First-principles data

Compound, Functional, Nearest-neighbour distance to Al at the saddle point for the most facile hop [angstrom], "Height h at the TS of the most favorable hop, above the top atom of the clean surface [angstrom]", "Absolute value of the Hirshfeld-projected spin moment on the adatom, easiest-hop TS [μB]"
lone Ta adatom on 1.5% biaxially compressed Al(111), r²SCAN+rVV10, 2.41, 1.64, 0.97